* MgTiF6 (R-3): HSE (remark: doubtful: the cell may not be fully relaxed) VRH shear modulus G 39.64 GPa, VRH Young's modulus 93.34 GPa, elastic tensor component C<sub>11</sub> 94.28 GPa, elastic tensor component C<sub>12</sub> 5.65 GPa, elastic tensor component C<sub>13</sub> 36.28 GPa, elastic tensor component C<sub>33</sub> 95.91 GPa
* Ta5Mo (Cmmm), at 16 GPa: PBEsol+DMFT calculated bandgap 0.00 eV
* Zr4Se5S3 (Pm): rVV10 ΔH<sub>f</sub> -1.45 eV atom⁻¹
* GaSc<sub>2</sub>N<sub>3</sub> (Amm2, orthorhombic): PET-MAD-S 1.6 (machine-learned potential) cell volume per atom 12.6 Å^3/atom
* Ga<sub>6</sub>NP<sub>3</sub>As<sub>2</sub> (Pm, monoclinic): GGA-PBEsol cell volume per atom 19.2 Å^3/atom
* Ca<sub>2</sub>HgO<sub>3</sub> (P-3m1, trigonal): SevenNet-0+D3(BJ) (machine-learned potential) (remark: doubtful: the cell is unstable against strain in DFT) elastic tensor component C<sub>11</sub> 163.7 GPa, elastic tensor component C<sub>12</sub> 101.9 GPa, elastic tensor component C<sub>13</sub> 80.79 GPa, elastic tensor component C<sub>33</sub> 173.5 GPa, elastic tensor component C<sub>44</sub> -60.27 GPa
* LiAgCu<sub>4</sub>Ga<sub>2</sub>S<sub>8</sub> (Amm2, orthorhombic), -2% (010) biaxial strain: PBEsol+DMFT calculated bandgap 0.00 eV
* monochlorogermane (GeH<sub>3</sub>Cl) (Cmc2<sub>1</sub>, orthorhombic): r2SCAN+D3(BJ) m<sub>e</sub>* 0.56 m₀
* BaNb7O9 (P4/mmm): r²SCAN ΔH<sub>f</sub> -2.52 eV atom⁻¹
* KAlSe2 (I-42d): PET-OMAD-S (machine-learned potential) lowest q = 0 optical phonon frequency ν<sub>opt</sub> (minus sign if imaginary) 47.42 cm-1
* Ti<sub>4</sub>InP<sub>3</sub> (P6<sub>3</sub>/mmc, hexagonal): r²SCAN calculated bandgap 0.00 eV
* Sc<sub>3</sub>PtCu<sub>2</sub> (P4/mmm, tetragonal): r²SCAN elastic tensor component C<sub>33</sub> 161.8 GPa, elastic tensor component C<sub>44</sub> 50.48 GPa, isotropic Poisson ratio (VRH) 0.309, longitudinal acoustic velocity (polycrystalline average) 4.877 km/s, transverse elastic wave velocity in the polycrystal 2.563 km/s, Debye temperature from elastic constants 330.4 K
* rhombohedral C3H12TlN (No. 160), under 3 GPa: rVV10 (remark: doubtful) directional harmonic mean hole mass ⟨1/m<sub>h</sub>*⟩⁻¹ 1.002 m₀
* SrCu<sub>2</sub>GeTe<sub>4</sub> (I-42m, tetragonal): r²SCAN (remark: doubtful: it relaxed to a cell whose proportions differ from the given one's by over 8%) ΔH<sub>f</sub> -0.49 eV atom⁻¹
* CsCrSO<sub>6</sub> (P312, trigonal), up-up-down spin configuration: PBEsol+U max. atomic spin moment m<sub>s</sub> 1.135 μB, relative energy (ferromagnetic start = 0) -4.399 meV per Cr atom
* Ta<sub>12</sub>IrRh<sub>3</sub> (Fm-3, cubic): OFR2 electronic density of states near the Fermi level (within about 0.4 eV) 0.618 states/eV per atom